compound & theory & remark & result \\
\hline
Ru on amorphous ZrO2 & r²SCAN & a learned potential made the glass & work function of the parted electrode 4.56 eV; unrelaxed work of separation 2.04 J/m² \\
Hf3In on an a-HfO2 substrate & r²SCAN & a learned potential made the glass & work function of the parted electrode 3.65 eV; unrelaxed work of separation 2.62 J/m² \\
OsRh on an a-Al2O3 substrate & r²SCAN & a learned potential made the glass & work function of the parted electrode 4.68 eV; unrelaxed work of separation 1.27 J/m² \\
AlCo on an a-HfO2 substrate & r²SCAN & a learned potential made the glass & work function of the parted electrode 4.18 eV; unrelaxed work of separation 2.38 J/m² \\
Fe3Hf on amorphous Al2O3 & r²SCAN & a learned potential made the glass & work function of the parted electrode 3.62 eV; unrelaxed work of separation 3.06 J/m² \\
Al3Hf on an a-Al2O3 substrate & r²SCAN & a learned potential made the glass & work function of the parted electrode 4.08 eV; unrelaxed work of separation 1.53 J/m² \\
Ba3Sr on an a-HfO2 substrate & r²SCAN & a learned potential made the glass & work function of the parted electrode 2.40 eV \\
HfSi3 on an a-ZrO2 substrate & r²SCAN & a learned potential made the glass & work function of the parted electrode 4.31 eV; unrelaxed work of separation 1.76 J/m² \\
Rh on an a-HfO2 substrate & r²SCAN & a learned potential made the glass & work function of the parted electrode 4.76 eV; unrelaxed work of separation 1.80 J/m² \\
Zr on an a-ZrO2 substrate & r²SCAN & a learned potential made the glass & work function of the parted electrode 3.43 eV; unrelaxed work of separation 4.24 J/m² \\
AgNb on an a-ZrO2 substrate & r²SCAN & a learned potential made the glass & work function of the parted electrode 3.91 eV; unrelaxed work of separation 0.904 J/m² \\
Lu3Bi on an a-Al2O3 substrate & r²SCAN & a learned potential made the glass & work function of the parted electrode 3.09 eV; unrelaxed work of separation 2.43 J/m² \\
CuTi on an a-ZrO2 substrate & r²SCAN & a learned potential made the glass & work function of the parted electrode 3.60 eV; unrelaxed work of separation 3.79 J/m² \\
AlNi on an a-ZrO2 substrate & r²SCAN & a learned potential made the glass & work function of the parted electrode 4.20 eV; unrelaxed work of separation 2.18 J/m² \\
Be on amorphous Al2O3 & r²SCAN & a learned potential made the glass & work function of the parted electrode 4.17 eV; unrelaxed work of separation 2.41 J/m² \\
Os3Mo on amorphous HfO2 & r²SCAN & a learned potential made the glass & work function of the parted electrode 4.44 eV; unrelaxed work of separation 2.59 J/m² \\
Tc3Ag on an a-Al2O3 substrate & r²SCAN & a learned potential made the glass & work function of the parted electrode 4.03 eV; unrelaxed work of separation 1.02 J/m² \\
Sb3Si on an a-ZrO2 substrate & r²SCAN & a learned potential made the glass & work function of the parted electrode 4.45 eV; unrelaxed work of separation 0.441 J/m² \\
TiZr on an a-ZrO2 substrate & r²SCAN & a learned potential made the glass & work function of the parted electrode 3.47 eV; unrelaxed work of separation 4.51 J/m² \\
TiSi on an a-ZrO2 substrate & r²SCAN & a learned potential made the glass & work function of the parted electrode 3.59 eV; unrelaxed work of separation 2.43 J/m² \\
VY on amorphous HfO2 & r²SCAN & a learned potential made the glass & work function of the parted electrode 3.08 eV; unrelaxed work of separation 3.75 J/m² \\
Nb3Os on an a-ZrO2 substrate & r²SCAN & a learned potential made the glass & work function of the parted electrode 3.84 eV; unrelaxed work of separation 3.42 J/m² \\
MoPt on an a-Al2O3 substrate & r²SCAN & a learned potential made the glass & work function of the parted electrode 4.45 eV; unrelaxed work of separation 1.81 J/m² \\
Ir3Mo on an a-HfO2 substrate & r²SCAN & a learned potential made the glass & work function of the parted electrode 4.60 eV; unrelaxed work of separation 2.65 J/m² \\